[r²SCAN] Sr2HgGe in Fm-3m: volume = 29.8 Å^3/atom
[PBEsol0] Ca2MoO5 in C2, No. 5, (001) in-plane biaxial strain of -2.25%: calculated Eg^dir = 5.345 eV
[HSE06+D3(BJ)] SnTe2Zn in P3m1, No. 156: calculated Eg^dir = 0.553 eV
[r²SCAN] GaS2Se4Y3 in P1, No. 1, (001) in-plane biaxial strain of +1.2%: cell parameter a = 6.734 Å, lattice constant b = 8.849 Å, c-axis length = 8.735 Å, density = 4.684 g/cm^3, average nearest-neighbor distance = 2.561 Å, shortest Ga–neighbor distance in the first coordination shell = 2.292 Å
[HSEsol] Fe3Sn in P63/mmc, No. 194, under biaxial strain of +1% in the (10-10) plane, other dimensions fixed: calculated E_gap = 0.00 eV
[GGA-PBEsol] GeLi2S4Zn in Aem2, No. 39 (remark: doubtful): harmonic mean of the directional hole effective masses = 0.656 m_e
[r²SCAN] Al4AsP2Sb in P3m1, No. 156: electron effective mass = 0.37 m_e
[vdW-DF2] Ag6AsPS6 in R3, No. 146, at 1.5 GPa: harmonic mean of the directional hole effective masses = 0.713 m_e
[BEEF-vdW] paramontroseite VO2 in Pnma, +2% uniaxial strain along [001]: DOS near EF (about ±0.4 eV) = 0.509 states/eV per atom, spin polarization ratio near the Fermi energy = 95.91 %, largest local magnetic moment (spin contribution) = 1.050 Bohr magnetons
[GGA-PBEsol] Y2W in I4/mmm: volume = 25.3 Å^3/atom
[r2SCAN+rVV10] CdSe2Sn in P3m1, No. 156: calculated Eg^dir = 0.391 eV
[HSE06+D3] C4H20Cl6Ir2O6 in P-1, No. 2, at 2 GPa: calculated E_gap = 3.77 eV